Simulation summary

[DFT-HSE06] ordered Ga₀.₂₅Al₀.₇₅P [Amm2], V_Al× center (site 2 of 2), 32-atom cell (remark: doubtful: the moment doesn't fit the electron count, so bands are partly filled on this k-mesh): calculated max. energy gap near EF = 0.991 eV, calculated electronic gap between occupied and empty levels = 0.000 eV, total spin moment per cell = 2 Bohr magnetons, highest spin magnetic moment among all atomic sites = 0.331 Bohr magnetons
[DFT-PBEsol] Ga1 Ge3 Ta4 V4 [P2/m]: E_form = -0.3 eV atom⁻¹
[HSE06+D3] In1 S3 Sc1 [P2₁/m]: calculated minimum direct band gap = 2.937 eV, directionally averaged hole effective mass (harmonic mean) = 0.707 m_0
[DFT-r2SCAN] Cl2 Cs2 F4 Rh1 [I4/mmm], V_Cl× center, 36-atom cell, from the pure elements: defect formation enthalpy ΔHf = 1.7 eV
[DFT-r2SCAN] Mo1 Ta3 W2 [Pm]: density of electronic states g(E) within roughly 0.4 eV on either side of the Fermi level = 0.730 states/eV per atom
[DFT-r2SCAN] Mn1 Pd1 Te4 [C2/m], (010) slab, 6.0 Å film: E_vac − EF = 4.7 eV
[BEEF-vdW] Co1 Fe6 [R-3m], (0001) slab, 11.3 Å film: E_vac − EF = 4.3 eV
[DFT (LDA)] S2 Sc6 Se3 Si1 [C2/m], (010) slab, 16.8 Å film (remark: doubtful: it includes the strain energy of another functional's geometry): E_surf = 1.2 J/m^2
[DFT-r2SCAN] Al1 Co2 Ir2 Ti2 Zn1 [P-4m2], Ir_Ti× center (site 2 of 2), 32-atom cell: average outward movement of the atoms coordinating the defect site = -0.015 angstrom, largest displacement magnitude among host-lattice atoms = 0.027 angstrom
[SOGGA] LaAuSi [P-6m2], Sr substituting for La, 1 in 8: substitutional energy = 0.7 eV
[optPBE-vdW] Al1 Mg2 Y3 [P-3m1], Au_Mg center, 1 in 12: density of electronic states g(E) within roughly 0.4 eV on either side of the Fermi level = 0.863 states/eV per atom
[rVV10] I4 Mo1 O1 Tl1 [C2], sheet, 1 layer (remark: not the ground state): directionally averaged hole effective mass (harmonic mean) = 1.326 m_0, highest spin magnetic moment among all atomic sites = 0.492 Bohr magnetons
[DFT-PBEsol] Co4 Mn1 Ti3 [Im-3m]: density of electronic states g(E) within roughly 0.4 eV on either side of the Fermi level = 0.974 states/eV per atom, near-EF spin polarization = -2.41 %, highest spin magnetic moment among all atomic sites = 2.958 Bohr magnetons, ΔE_mix vs. Pm-3m TiCo and Pm-3m MnCo = -39.17 meV atom⁻¹
[DFT-r2SCAN] Mg1 O3 V1 [Cmcm], (110) slab, 4.7 Å film: E_surf = 1.3 J/m^2
[HSE03] Ge1 Te1 [P2₁2₁2₁], sheet, 1 layer: electron affinity = 3.5 eV [expt.: Ge1 Te1 (R3m): electron affinity 4.2 eV (2e+20 carriers per cm³, from Al-Al2O3-Ge1 Te1 junction, tunnelling)]
[HISS] Nb3 S6 Sn1 [P6₃22], substitutional vanadium on the niobium site (site 2 of 2), 1 in 12: density of electronic states g(E) within roughly 0.4 eV on either side of the Fermi level = 0.263 states/eV per atom
[BEEF-vdW] C1 Ge1 Si1 Sn1 [Pmm2], (010) slab, 13.2 Å film: density of electronic states g(E) within roughly 0.2 eV on either side of the Fermi level = 0.203 states/eV per atom
[DFT-PBEsol] Cu2CdSnSe3Te [P1]: calculated electronic gap between occupied and empty levels = 0.000 eV
[SCAN+rVV10] B1 Cs1 F4 [Pnma], Rb_Cs center, 1 in 4 (remark: doubtful: it includes the strain energy of another functional's geometry): substitutional energy = 0.1 eV
[HSE03] Pd13 Sn2 [P-1], Pd_Sn× center, 30-atom cell: density of electronic states g(E) within roughly 0.4 eV on either side of the Fermi level = 0.954 states/eV per atom
[r2SCAN+SOC] Cu3Au-type TiPt₃, Zr_Ti center, 12.5% Zr: density of electronic states g(E) within roughly 0.4 eV on either side of the Fermi level = 0.574 states/eV per atom
[HSE06@PBE] KCNS [Pbcm], (010) surface, 9.9 Å film: electron affinity = 1.3 eV
[DFT-r2SCAN] hP12-WB₂, Au_W center, 6.25% Au: density of electronic states g(E) within roughly 0.4 eV on either side of the Fermi level = 0.255 states/eV per atom
[DFT-r2SCAN] CdIn2SnAs2P2 [Fmm2]: transverse sound velocity vt of the polycrystalline aggregate = 2.415 km s⁻¹, Debye temperature from elastic wave velocities = 267.4 K
[PET-OMat-S (machine-learned potential)] Si5 Yb3 [P31m], In_Si center (3-fold site), 1 in 15: substitutional energy = 1.2 eV
[DFT-PBEsol] Mn1 Se8 Ti4 [R-3m], Sn_Ti center (site 2 of 2), 1 in 16 (remark: doubtful): density of electronic states g(E) within roughly 0.4 eV on either side of the Fermi level = 0.496 states/eV per atom, near-EF spin polarization = 1.26 %, total spin moment per cell = 16.9 Bohr magnetons
[DFT (LDA)] As1 In2 P1 S6 [Imm2] (remark: doubtful: it includes the strain energy of another functional's geometry): E_form = -0.2 eV atom⁻¹
[DFT-r2SCAN] O9 Sr3 Ta1 Ti2 [P-3m1], V_Sr× center (site 2 of 2), 30-atom cell, from the pure elements: defect formation enthalpy ΔHf = 3.8 eV
[TM] Hf4ZrSe10 [C2/m], sheet, 2 layers: IP = 5.6 eV
[PET-MAD-S 1.6+D3(BJ) (machine-learned potential)] ordered Al₀.₇₅Ga₀.₂₅SF [P3m1]: mean atomic volume = 19 Å^3/atom
[DFT-r2SCAN] RuIr3 [P4/mmm]: density of electronic states g(E) within roughly 0.4 eV on either side of the Fermi level = 0.879 states/eV per atom
[DFT-r2SCAN] La1 Mg1 Pd2 Zn1 [I-4m2], (100) slab, 8.0 Å film: mean nearest-neighbour (NN) spacing = 2.673 angstrom, distance between the top and bottom atomic planes of the slab = 6.444 angstrom, minimum distance between any two atoms = 2.545 angstrom